trigonal zirconium ditelluride (0001)/orthorhombic lanthanum ferrite (110); r2SCAN+rVV10 (remark: this method failed a lab check: work of separation); work of separation W_sep 0.315 J m-2
tetragonal tetrapalladium sulfide (100)/rhombohedral molybdenum disulfide (0001); r2SCAN+rVV10; shortest nearest-neighbor distance across the interface 2.30 Å; interface dipole Δ 0.0390 eV
Tl dissolved in Cu at 550 K; r2SCAN; GB segregation free energy -0.726 eV; segregation energy at the most favorable site -1.13 eV; solute-induced volume change ΔV per solute atom 12.2 Å^3
HfNi deposited on alumina; r2SCAN (remark: a learned potential made the glass; this method failed a lab check: effective work function on HfO₂); effective gate work function φ_m,eff 3.81 eV
hexagonal magnesium(10-10)/hexagonal gallium nitride (10-10); r2SCAN+rVV10 (remark: this method failed a lab check: work of separation); work of separation W_sep 2.20 J m-2
cubic barium zirconate (110)/cubic germanium(110), coincidence cell 2; r2SCAN+rVV10 with HSE06 band edges; valence band discontinuity ΔE_v (positive if higher in BaZrO3) -3.80 eV; conduction band discontinuity ΔE_c (positive if higher in BaZrO3) 0.211 eV
R-3m BaTiF6(10-10) on P42/nmc HfO2(001); r2SCAN+rVV10 with HSE06 band edges; valence band discontinuity ΔE_v (positive if higher in BaTiF6) -2.22 eV; conduction band discontinuity ΔE_c (positive if higher in BaTiF6) -1.89 eV
tetragonal iridium oxide (110)/titanium dioxide (100) [P42/mnm], coincidence cell 3; r2SCAN+rVV10 (remark: this method failed a lab check: work of separation); work of separation W_sep 1.34 J m-2
orthorhombic calcium metaniobate (010)/cubic silicon(110); r2SCAN+rVV10 with HSE06 band edges; valence band discontinuity ΔE_v (positive if higher in CaNb2O6) -4.32 eV; conduction band discontinuity ΔE_c (positive if higher in CaNb2O6) -0.148 eV
Y4HfN5 [C2/m]; r2SCAN; net magnetization 0.00 μB/atom
cubic Co2FeAl(110)/tantalum nitride (10-11) [P-6m2], coincidence cell 4; r2SCAN+rVV10; work of separation W_sep 4.57 J m-2; shortest nearest-neighbor distance across the interface 2.43 Å; work function of Co2FeAl minus that of TaN 0.575 eV
tetragonal zirconium silicon selenide (001)/tetragonal Ba2HfS4(001); r2SCAN+rVV10; shortest nearest-neighbor distance across the interface 3.59 Å; interface dipole Δ 0.645 eV
P-6m2 NbN(10-12) on Fm-3m Tl2PtCl6(100); r2SCAN+rVV10 (remark: this method failed a lab check: work of separation); work of separation W_sep 3.51 J m-2
lithium phosphate (110) covered by rhodium(001); r2SCAN+rVV10 with HSE06 band edges; φ_Bn 4.81 eV
Fm-3m Rh(110) on P21/c Sr2B2O5(001); r2SCAN+rVV10; shortest nearest-neighbor distance across the interface 2.14 Å; interface dipole Δ 2.05 eV
P213 CoSi(110) on Fm-3m BaF2(110); r2SCAN+rVV10 with HSE06 band edges (remark: this method failed a lab check: a barrier's change between two metals on one substrate); φ_Bn 2.98 eV; φ_Bp 5.86 eV